sodium hexatitanate (Na2Ti6O13) (C2/m) (at 300 K) was studied in r²SCAN, where its phononic part of the thermal conductivity equals 2.0 W/m-K, its κ_lat without phonon-isotope scattering equals 2.0 W/m-K, its κ_lat (grain size 100 nm) equals 1.9 W/m-K, its lattice thermal diffusivity equals 0.78 mm²/s, its heat capacity at constant volume (C_v) equals 2.57 MJ/(m³ K) and its heat-capacity-weighted phonon–phonon linewidth in per cent of frequency equals 7.5.

Cu2Al2Te3S (C2) (at 600 K) was studied in r2SCAN+rVV10, where its κ_ph ∥ a equals 3.6 W/m-K, its lattice thermal conductivity along [010] equals 3.1 W/m-K and its c-axis lattice thermal conductivity equals 3.5 W/m-K.

Ba2Co(AsO4)2 (P-1) (at 300 K) was studied in r2SCAN+U, where its phononic part of the thermal conductivity equals 2.0 W/m-K, its κ_lat without phonon-isotope scattering equals 2.0 W/m-K, its κ_lat (grain size 100 nm) equals 1.6 W/m-K, its lattice thermal diffusivity equals 1.0 mm²/s, its heat capacity at constant volume (C_v) equals 1.94 MJ/(m³ K) and its heat-capacity-weighted phonon–phonon linewidth in per cent of frequency equals 3.5.

Within r²SCAN, Ca4RhO6 (R-3c) (at 300 K) is found to have a phononic part of the thermal conductivity of 4.5 W/m-K, a κ_lat without phonon-isotope scattering of 4.5 W/m-K, a κ_lat (grain size 100 nm) of 3.6 W/m-K, a lattice thermal diffusivity of 1.7 mm²/s, a heat capacity at constant volume (C_v) of 2.70 MJ/(m³ K) and a heat-capacity-weighted phonon–phonon linewidth in per cent of frequency of 2.1.

Within r2SCAN+U, lithium iron(III) pyrophosphate (LiFeP2O7) (P2_1) (at 600 K) is found to have a κ_ph ∥ a of 2.4 W/m-K, a lattice thermal conductivity along [010] of 2.0 W/m-K and a c-axis lattice thermal conductivity of 2.3 W/m-K.

Within r²SCAN, kagome Fe3Sn2 (R-3m) (at 600 K) (remark: metallic, and in good metals electrons carry most of the heat; by PBEsol, their part is 14 W/(m K) at 300 K; the lattice part leaves out scattering by electrons, so may be too high) is found to have a phononic part of the thermal conductivity of 0.98 W/m-K, a κ_lat without phonon-isotope scattering of 0.98 W/m-K, a κ_lat (grain size 100 nm) of 0.92 W/m-K, a lattice thermal diffusivity of 0.39 mm²/s, a heat capacity at constant volume (C_v) of 2.49 MJ/(m³ K) and a heat-capacity-weighted phonon–phonon linewidth in per cent of frequency of 6.7.

Zn2In2S5 (P6_3mc) (at 600 K) was studied in r2SCAN+rVV10, where its phononic part of the thermal conductivity equals 1.6 W/m-K, its κ_lat without phonon-isotope scattering equals 1.6 W/m-K, its κ_lat (grain size 100 nm) equals 1.3 W/m-K, its lattice thermal diffusivity equals 0.88 mm²/s, its heat capacity at constant volume (C_v) equals 1.86 MJ/(m³ K) and its heat-capacity-weighted phonon–phonon linewidth in per cent of frequency equals 7.9.

Within r²SCAN, Cd3ZnO4 (Pmn2_1) (at 300 K) is found to have a κ_ph ∥ a of 6.5 W/m-K, a lattice thermal conductivity along [010] of 5.7 W/m-K and a c-axis lattice thermal conductivity of 8.2 W/m-K.

GaAl7N8 (Cm) (at 600 K) was studied in r²SCAN, where its phononic part of the thermal conductivity equals 55 W/m-K, its κ_lat without phonon-isotope scattering equals 55 W/m-K, its κ_lat (grain size 100 nm) equals 24 W/m-K, its lattice thermal diffusivity equals 16 mm²/s, its heat capacity at constant volume (C_v) equals 3.42 MJ/(m³ K) and its heat-capacity-weighted phonon–phonon linewidth in per cent of frequency equals 0.56.

Ba8SrSb6 (R-3) (at 300 K) was studied in r2SCAN+rVV10, where its phononic part of the thermal conductivity equals 1.0 W/m-K, its κ_lat without phonon-isotope scattering equals 1.0 W/m-K, its κ_lat (grain size 100 nm) equals 0.72 W/m-K, its lattice thermal diffusivity equals 1.1 mm²/s, its heat capacity at constant volume (C_v) equals 0.94 MJ/(m³ K) and its heat-capacity-weighted phonon–phonon linewidth in per cent of frequency equals 3.3.

Within r2SCAN+rVV10, BiCrSe3 (P2_1/m) (at 600 K) is found to have a phononic part of the thermal conductivity of 2.2 W/m-K, a κ_lat without phonon-isotope scattering of 2.2 W/m-K, a κ_lat (grain size 100 nm) of 1.4 W/m-K, a lattice thermal diffusivity of 1.3 mm²/s, a heat capacity at constant volume (C_v) of 1.64 MJ/(m³ K) and a heat-capacity-weighted phonon–phonon linewidth in per cent of frequency of 2.6.

Within r²SCAN, Cu2ZnSiTe3S (Cm) (at 600 K) is found to have a phononic part of the thermal conductivity of 2.7 W/m-K, a κ_lat without phonon-isotope scattering of 2.8 W/m-K, a κ_lat (grain size 100 nm) of 1.7 W/m-K, a lattice thermal diffusivity of 1.6 mm²/s, a heat capacity at constant volume (C_v) of 1.68 MJ/(m³ K) and a heat-capacity-weighted phonon–phonon linewidth in per cent of frequency of 5.0.

BaSr2S3 (Immm) (at 600 K) was studied in r2SCAN+rVV10, where its phononic part of the thermal conductivity equals 2.9 W/m-K, its κ_lat without phonon-isotope scattering equals 2.9 W/m-K, its κ_lat (grain size 100 nm) equals 2.0 W/m-K, its lattice thermal diffusivity equals 2.0 mm²/s, its heat capacity at constant volume (C_v) equals 1.41 MJ/(m³ K) and its heat-capacity-weighted phonon–phonon linewidth in per cent of frequency equals 3.6.

SrGa4O7 (C2/c) (at 600 K) was studied in r²SCAN, where its κ_ph ∥ a equals 2.3 W/m-K, its lattice thermal conductivity along [010] equals 2.1 W/m-K and its c-axis lattice thermal conductivity equals 3.3 W/m-K.

Ba2AuScO6 (Fm-3m) (at 600 K) was studied in r²SCAN, where its phononic part of the thermal conductivity equals 3.4 W/m-K, its κ_lat without phonon-isotope scattering equals 3.4 W/m-K, its κ_lat (grain size 100 nm) equals 2.7 W/m-K, its lattice thermal diffusivity equals 1.2 mm²/s, its heat capacity at constant volume (C_v) equals 2.85 MJ/(m³ K) and its heat-capacity-weighted phonon–phonon linewidth in per cent of frequency equals 4.2.

Within r²SCAN, RbYO2 (R-3m) (at 300 K) is found to have a phononic part of the thermal conductivity of 7.7 W/m-K, a κ_lat without phonon-isotope scattering of 7.8 W/m-K, a κ_lat (grain size 100 nm) of 5.9 W/m-K, a lattice thermal diffusivity of 3.7 mm²/s, a heat capacity at constant volume (C_v) of 2.11 MJ/(m³ K) and a heat-capacity-weighted phonon–phonon linewidth in per cent of frequency of 1.7.